DFT results

compound; system; method; remark; result
reaction NH3* → NH2* + H* on Ru(10-15) precovered with 2.2 TMM per nm²; 1.35 nm² cell, tmm: trimethylenemethane; harmonic transition-state theory on r²SCAN+rVV10//rev-vdW-DF2; "the same calculation in rev-vdW-DF2 missed its lab check on clean surfaces' barriers; the layer rearranges into a lower form than its reference; the layer has a lower arrangement that the search missed; counts from the reactant's rearranged layer; the top may be too high, as its layer is in a higher form than the reactant's; the search may have missed a lower arrangement of the layer"; "log10 of the forward rate coefficient in s⁻¹ at 200 °C 4.2; log10 of the forward rate coefficient in s⁻¹ at 300 °C 5.7; log10 of the forward rate coefficient in s⁻¹ at 400 °C 6.8"
the reaction AlH2F* → AlHF* + H* on Al-terminated D023-ZrAl3(110); -; harmonic transition-state theory on rev-vdW-DF2; this method missed its lab check on barriers; "log10 of the forward rate coefficient in s⁻¹ at 200 °C 10.9; log10 of the forward rate coefficient in s⁻¹ at 300 °C 11.4; log10 of the forward rate coefficient in s⁻¹ at 400 °C 11.7; log10 of the reverse rate constant in s⁻¹ at 300 °C, per site at unit coverages 11.9; log10 of the reaction probability per incident gas molecule at 300 °C 0.0"
reaction Rh(EtCp)(chd)* → Rh(cyclo[CH2CHCHCHCHCH])(EtCp)* + H* on Rh(211) precovered with 7.3 CO per nm²; 1.78 nm² cell, chd: 1,3-cyclohexadiene; harmonic transition-state theory on optB88-vdW//rev-vdW-DF2; "the same calculation in rev-vdW-DF2 missed its lab check on clean surfaces' barriers; the barrier may be far too high, as the path may not begin at the reactant's lowest pose; the barrier may be too low, as DFT didn't follow the whole path; may be too fast, as any rise to the separated fragments isn't counted"; "log10 of the forward rate coefficient in s⁻¹ at 200 °C -5.0; log10 of the forward rate coefficient in s⁻¹ at 300 °C -1.8; log10 of the forward rate coefficient in s⁻¹ at 400 °C 0.4; log10 γ (reaction probability per gas-phase collision with the surface, no blocking by the layer, 300 °C) 0.0"
conversion of adsorbed Mo((CH3)3CN)2(N(CH3)2)2 into Mo((CH3)3CN)2(CH3NCH2)(N(CH3)2)* plus adsorbed H on Mo(321), CO precoverage 5.4 nm⁻²; supercell area of 1.67 nm²; harmonic transition-state theory on optB88-vdW//rev-vdW-DF2; "the same calculation in rev-vdW-DF2 missed its lab check on clean surfaces' barriers; the barrier may be far too high, as the path may not begin at the reactant's lowest pose; may be too fast, as any rise to the separated fragments isn't counted"; "log10 of the forward rate coefficient in s⁻¹ at 200 °C 3.1; log10 of the forward rate coefficient in s⁻¹ at 300 °C 4.7; log10 of the forward rate coefficient in s⁻¹ at 400 °C 5.8; log10 γ (reaction probability per gas-phase collision with the surface, no blocking by the layer, 300 °C) 0.0"
reaction Ir(EtCp)(chd)* + H* → Ir(chd)* + EtCpH* on Ir(211); EtCpH: 1-ethylcyclopentadiene, chd: 1,3-cyclohexadiene; harmonic transition-state theory on rev-vdW-DF2; "this method missed its lab check on barriers; an adsorbate's ring lies on the surface, and has nearly left its metal; close to its periodic image, so may depend on the cell's size; a lower path, on which other bonds change too, may exist; a much lower path may exist; only an estimate, as no saddle converged"; "log10 of the forward reaction rate per site in s⁻¹ at unit coverages and 200 °C -10.2; log10 of the forward reaction rate per site in s⁻¹ at unit coverages and 300 °C -5.9; log10 of the forward reaction rate per site in s⁻¹ at unit coverages and 400 °C -3.0"
CHNH2* → CHNH* + H* step on the (001) face of Al/Cu-terminated η2-CuAl, indexed with b < c < a; -; harmonic transition-state theory on rev-vdW-DF2; this method missed its lab check on barriers; "log10 of the forward rate coefficient in s⁻¹ at 200 °C 4.7; log10 of the forward rate coefficient in s⁻¹ at 300 °C 6.2; log10 of the forward rate coefficient in s⁻¹ at 400 °C 7.3; log10 of the reverse rate constant in s⁻¹ at 300 °C, per site at unit coverages 3.0"
reaction AlH2(acac)* → AlH(acac)* + H* on Al/Ru-terminated RuAl(110); acac: acetylacetonate; harmonic transition-state theory on RPBE//rev-vdW-DF2; -; "log10 of the forward rate coefficient in s⁻¹ at 200 °C 11.1; log10 of the forward rate coefficient in s⁻¹ at 300 °C 11.5; log10 of the forward rate coefficient in s⁻¹ at 400 °C 11.8; log10 of the reaction probability per incident gas molecule at 300 °C 0.0"
SiH3N(CH3)2* → SiH2N(CH3)2* + H*, Co/Si-terminated CoSi(100), 0.6 iPr-dad nm⁻² precoverage; 1.56 nm² cell, iPr-dad: 1,4-diisopropyl-1,4-diazabutadiene; harmonic transition-state theory on optB88-vdW//rev-vdW-DF2; "the same calculation in rev-vdW-DF2 missed its lab check on clean surfaces' barriers; it may split as it lands; may be too fast, as any rise to the separated fragments isn't counted"; "log10 of the forward rate coefficient in s⁻¹ at 200 °C 13.0; log10 of the forward rate coefficient in s⁻¹ at 300 °C 13.1; log10 of the forward rate coefficient in s⁻¹ at 400 °C 13.1"
reaction Al(CH3CH(CH2)CH3)3* → Al(CH3CH(CH2)CH3)2* + CH3CH(CH2)CH3* on Al/Sc-terminated Al3Sc(111) precovered with 10.3 Sc per nm²; supercell area of 2.03 nm²; harmonic transition-state theory on r²SCAN+rVV10//rev-vdW-DF2; "the same calculation in rev-vdW-DF2 missed its lab check on clean surfaces' barriers; the surface itself rearranges; may include the slab's own magnetism; no saddle was found on the path; may be too fast, as any rise to the separated fragments isn't counted"; "log10 of the forward rate coefficient in s⁻¹ at 200 °C 9.8; log10 of the forward rate coefficient in s⁻¹ at 300 °C 10.6; log10 of the forward rate coefficient in s⁻¹ at 400 °C 11.2; log10 of the reaction probability per incident gas molecule at 300 °C 0.0"
H2O(a) + Cl(a) → HCl(a) + OH(a) step on the Si termination of HfSi(210) (axis lengths b < c < a); -; harmonic transition-state theory on rev-vdW-DF2; "this method missed its lab check on barriers; freeing the products takes more than this barrier; no saddle was found on the path; a reactant or product has no intact minimum"; "log10 of the forward reaction rate per site in s⁻¹ at unit coverages and 200 °C 2.9; log10 of the forward reaction rate per site in s⁻¹ at unit coverages and 300 °C 4.9; log10 of the forward reaction rate per site in s⁻¹ at unit coverages and 400 °C 6.3"
the reaction Al(C2H5)F2* → Al(C2H5)F* + F* on Al-terminated NiAl(100); -; harmonic transition-state theory on RPBE//rev-vdW-DF2; -; "log10 of the forward rate coefficient in s⁻¹ at 200 °C 9.6; log10 of the forward rate coefficient in s⁻¹ at 300 °C 10.2; log10 of the forward rate coefficient in s⁻¹ at 400 °C 10.6; log10 of the reverse rate constant in s⁻¹ at 300 °C, per site at unit coverages 8.9; log10 of the reaction probability per incident gas molecule at 300 °C 0.0"
the reaction Hf(N(CH3)2)3(NH3)(Cp)* → Hf(N(CH3)2)3(Cp)* + NH3* on Hf/N-terminated HfN(100); -; harmonic transition-state theory on optB88-vdW//rev-vdW-DF2; the same calculation in rev-vdW-DF2 missed its lab check on barriers; "log10 of the forward rate coefficient in s⁻¹ at 200 °C 11.2; log10 of the forward rate coefficient in s⁻¹ at 300 °C 11.5; log10 of the forward rate coefficient in s⁻¹ at 400 °C 11.7; log10 of the reverse rate constant in s⁻¹ at 300 °C, per site at unit coverages 6.5"
decomposition of adsorbed MoBr4 to adsorbed MoBr3 and adsorbed Br on the silicon-terminated (10-11) face of hexagonal MoSi2; -; harmonic transition-state theory on RPBE//rev-vdW-DF2; "the surface itself rearranges; it probably has a faster way to split"; "log10 of the forward rate coefficient in s⁻¹ at 200 °C 11.7; log10 of the forward rate coefficient in s⁻¹ at 300 °C 11.9; log10 of the forward rate coefficient in s⁻¹ at 400 °C 12.0; log10 of the reverse rate constant in s⁻¹ at 300 °C, per site at unit coverages 6.9; log10 of the reaction probability per incident gas molecule at 300 °C 0.0"
H transfer from adsorbed SiH3CH3 to the surface, leaving adsorbed SiH2CH3, on Si-terminated C54-TiSi2(111) already bearing 3.7 N(CH3)2 per square nanometer; supercell area of 1.36 nm²; harmonic transition-state theory on RPBE//rev-vdW-DF2; "the barrier may be too high, as the path starts above the reactants' lowest state; the layer rearranges into a higher form than its reference, and a lower one may exist; the reactant is unbound in this method, so this means little"; "log10 of the forward rate coefficient in s⁻¹ at 200 °C -1.7; log10 of the forward rate coefficient in s⁻¹ at 300 °C 0.5; log10 of the forward rate coefficient in s⁻¹ at 400 °C 2.0"
the reaction CH3CCHC(CH2)O* → CH2C(O)CHC* + CH3* on Al-terminated Ni2Al3(10-11); -; harmonic transition-state theory on RPBE//rev-vdW-DF2; -; "log10 of the forward rate coefficient in s⁻¹ at 200 °C 3.3; log10 of the forward rate coefficient in s⁻¹ at 300 °C 5.1; log10 of the forward rate coefficient in s⁻¹ at 400 °C 6.3; log10 of the reverse rate constant in s⁻¹ at 300 °C, per site at unit coverages -4.5"
reaction Cu(hfac)(cod)* → Cu(cod)* + hfac* on Al-terminated θ-CuAl2(001) precovered with 1.6 CH3CH(CH2)CH3 per nm²; 1.83 nm² cell, cod: 1,5-cyclooctadiene, hfac: hexafluoroacetylacetonate; harmonic transition-state theory on rev-vdW-DF2; "this method missed its lab check on clean surfaces' barriers; the surface itself rearranges; an adsorbed state may be short-lived; it may split as it lands; the layer has a lower arrangement that the search missed; the layer rearranges into a lower form than its reference; no saddle was found on the path; may be too fast, as any rise to the separated fragments isn't counted"; "log10 of the forward rate coefficient in s⁻¹ at 200 °C 12.6; log10 of the forward rate coefficient in s⁻¹ at 300 °C 12.8; log10 of the forward rate coefficient in s⁻¹ at 400 °C 12.9"